Calculated properties

Ga2O3 (amorphous), reaction Ga-O + H2S → Ga-SH + H-O of one molecule with one Ga-O bond, one 1.91 Å Ga–O bond, chosen for its low transition state, attacked Ga coordinated to 5 O, leaving O coordinated to 3 Ga, angles 120° and 121° to the bond, before the molecule is introduced by r2SCAN+rVV10 (remark: a learned potential made the glass) → atoms-in-molecules (AIM) charge on the Ga undergoing attack 1.96 e, AIM charge on the departing oxygen atom -1.29 e